Calculated properties

aniline adsorbed on amorphous SiO2 with 2.1 OSiMe3 and 2.1 OH per nm², coverage 0.69 per nm², intact
functional: rev-vdW-DF2//r2SCAN+rVV10
remark: not checked against measurements; distant slab atoms move, so it may depend on the cell's size; one small patch, and a learned potential made the glass; the surface is metastable, as it has a lower form
ΔE$_{ads}$ (negative means binding): -0.72 eV

BH3 adsorbed on bare Si(100), with buckled dimers (p(2×2)), coverage 0.85 per nm², intact
functional: HSE06-D3//r2SCAN+rVV10
remark: the same calculation in r2SCAN+rVV10 missed its lab check; partly dissociated, with a bond stretched by over 18%; counts from the monomer, though the vapour can be largely dimers
ΔE$_{ads}$ (negative means binding): -2.14 eV

iPrOH adsorbed on amorphous Al2O3 with 7.2 OH per nm², coverage 0.90 per nm², intact
functional: rev-vdW-DF2//r2SCAN+rVV10
remark: not checked against measurements; one small patch, and a learned potential made the glass; the surface is metastable, as it has a lower form
ΔE$_{ads}$ (negative means binding): -1.11 eV

SiMeCl3 adsorbed on hydroxylated monoclinic HfO2(-111), with 2.3 terminal OH and 2.3 bridging OH per nm², non-dissociative adsorption, θ = 0.76 nm⁻²
functional: r2SCAN+rVV10
remark: not checked against measurements; at best metastable, as a reacted form is lower in r2SCAN+rVV10
ΔE$_{ads}$ (negative means binding): -1.34 eV

AlHCl$_2$* on Al/Ir-terminated IrAl(110)
functional: rev-vdW-DF2
remark: this method missed its lab check; a bond is so stretched that an adsorbate may be little more than its pieces
binding energy to the surface (negative if bound): -3.05 eV
formation energy E$_f$ with respect to solid aluminum and gaseous HCl and H$_2$: -4.71 eV

HfI4 adsorbed on Ru(0001), with a full layer of H in fcc hollows, coverage 0.99 per nm², intact
functional: rev-vdW-DF2
remark: not checked against measurements
ΔE$_{ads}$ (negative means binding): -0.59 eV

atomic Br adsorbed on Si-terminated C54-TiSi2(111) precovered with 8.8 Br per nm², cell cross-section 1.36 nm^2
functional: r2SCAN+rVV10//rev-vdW-DF2
remark: the same calculation in rev-vdW-DF2 missed its lab check on clean surfaces; the surface itself rearranges; the layer has a lower arrangement that the search missed; the search may have missed a lower arrangement of the layer; may include a further rebuilding of the surface; the layer is metastable
binding energy to the surface (negative if bound): -2.65 eV
E$_{ads}$ − E$_{ads}$(clean surface), positive if weaker: 0.25 eV

NH$_3$/β-Si$_3$N$_4$(0001) adsorption system with site densities of 6.0 per nm² for OH and 6.0 per nm² for NH, non-dissociative adsorption, θ = 0.67 nm⁻²
functional: RPA+rSE@PBEsol//r2SCAN+rVV10
remark: not checked against measurements; the surface is metastable, as it has a lower form
ΔE$_{ads}$ (negative means binding): -0.61 eV

SiH2(NMe2)2 adsorbed on bare Mo(110), coverage 0.89 per nm², intact
functional: rev-vdW-DF2
remark: the same calculation in r2SCAN+rVV10 missed its lab check
ΔE$_{ads}$ (negative means binding): -3.18 eV

N adatom on a bare Cu(100) slab, surface concentration 0.99E14 cm-2
functional: RPBE
remark: the same calculation in r2SCAN+rVV10 missed its lab check
ΔE$_{ads}$ (negative means binding): -4.20 eV
energy of adsorption from half an isolated N$_2$ molecule: 0.86 eV

EtOH adsorbed on bare α-MoO3(010), non-dissociative adsorption, θ = 0.77 nm⁻²
functional: HSE06-D3//r2SCAN+rVV10
ΔE$_{ads}$ (negative means binding): -0.32 eV

SiBrI$_3$ on the Si-terminated (10$\bar{1}$2) surface of TaSi$_2$
functional: RPBE//rev-vdW-DF2
remark: the same calculation in rev-vdW-DF2 missed its lab check; some starts fell apart, so it may be short-lived
binding energy to the surface (negative if bound): 0.42 eV
E$_{form}$ using HBr, SiH$_4$, HI and H$_2$ gases as references: -1.97 eV

Cr(CO)$_6$ on the bare tungsten (110) surface, non-dissociative adsorption, θ = 0.88 nm⁻²
functional: vdW-DF2
remark: the same calculation in r2SCAN+rVV10 missed its lab check; at best metastable, as a reacted form is lower in r2SCAN+rVV10
ΔE$_{ads}$ (negative means binding): -1.72 eV

SiH3(NMe2) adsorbed on bare anatase TiO2(101), non-dissociative adsorption, θ = 0.86 nm⁻²
functional: RPA+rSE@PBEsol//r2SCAN+rVV10
remark: not checked against measurements
ΔE$_{ads}$ (negative means binding): -1.40 eV

NH$_3$ adsorbate on a Ni/Si-terminated NiSi(010) slab (bulk axes b < a < c)
functional: rev-vdW-DF2
remark: this method missed its lab check
binding energy to the surface (negative if bound): -1.11 eV